Calculated properties

r²SCAN+U gives the (01-15) surface plane of Sr3Mn2O8 (space group R-3m) (O termination above 2 O, from the bulk band edges) an electron affinity of 3.71 eV.
r²SCAN+rVV10 predicts that the (110) surface plane of Ba2ZnAs2 (space group Ibam) (Ba termination above As, from the bulk band edges) has an electron affinity of 1.57 eV.
DFT (r2SCAN) predicts that the (100) surface plane of GaAlN2 (space group Pmc2_1) (GaN termination above AlN, from the bulk band edges) has an electron affinity of 2.78 eV.
hybrid DFT (HSE06) predicts that the (11-1) surface plane of β-copper pyrovanadate (CuO3 termination above CuO, from the bulk band edges) has an electron affinity of 4.44 eV.
r²SCAN+U gives the (100) surface plane of Sr2Ni(PO4)2 (space group P2_1/c) (a half-occupied layer of Sr2O2 termination above PO, from the bulk band edges) an electron affinity of 1.14 eV.
Experimentally, MoO3 (Pnma) has an electron affinity of 6.4 eV. hybrid DFT (HSE06) predicts that the (111) surface plane of MoO3 (molybdenum trioxide) (space group Cmcm) (a half-occupied layer of O termination above O and O, from the bulk band edges) has an electron affinity of 6.16 eV.
Measurements on WO3 (P21/c) find an electron affinity of 6.4 eV. DFT (r2SCAN) gives the (100) surface of triclinic WO3 (space group P-1) (ending in half a plane of O over O and W, from the bulk band edges) an electron affinity of 6.04 eV.
hybrid DFT (HSE06) predicts that the (10-1) surface plane of K2(H6TeO6)(SeO4) (potassium selenate tellurate) (space group C2/c) (K termination above H, from the bulk band edges) has an electron affinity of 1.65 eV.
r²SCAN+U gives the (001) surface plane of Ba2Ni2ClF7 (space group P2_1/m) (Cl termination above Ba, from the bulk band edges) an electron affinity of 1.94 eV.
DFT (r2SCAN) gives the (101) surface plane of alpha-sodium amide (space group Fddd) (H termination above Na, from the bulk band edges) an electron affinity of 1.87 eV.
DFT (r2SCAN) gives the (111) surface plane of AgPdF6 (space group P-1) (0.5 F (out of AgPdF2) termination above a half-occupied layer of F, a half-occupied layer of AgPdF2, a half-occupied layer of F, 2 F, AgPdF1.5 (out of AgPdF2) and 2 F, from the bulk band edges) an electron affinity of 8.52 eV.
DFT (r2SCAN) predicts that the (11-23) surface of beta-LaSc3(BO3)4 (space group R32) (ending in O over 2 O, O and La, from the bulk band edges) has an electron affinity of 1.85 eV.
hybrid DFT (HSE06) gives the (100) surface plane of LaY3Se6 (space group P2_1/m) (Se termination above Y, Se and Se, from the bulk band edges) an electron affinity of 3.95 eV.
r²SCAN+rVV10 gives the (11-20) surface of MgCdTe2 (space group R3m) (ending in MgCdTe2 over MgCdTe2, from the bulk band edges) an electron affinity of 3.89 eV.
hybrid DFT (HSE06) predicts that the (100) surface plane of NaFeMo2O8 (sodium iron double molybdate) (space group C2/c) (O termination above MoO and O, from the bulk band edges) has an electron affinity of 6.73 eV.
hybrid DFT (HSE06) gives the (100) surface of CuAl2AsSe2 (space group I-4m2) (ending in CuAl2AsSe2 over CuAl2AsSe2, from the bulk band edges) an electron affinity of 3.84 eV.